{"compound": "Ba₂YS₃ (barium yttrium sulfide)", "space_group": "C2/m", "method": "HSE06", "remark": "doubtful: it includes the strain energy of another functional's geometry", "heat of formation [eV atom⁻¹]": -2.23}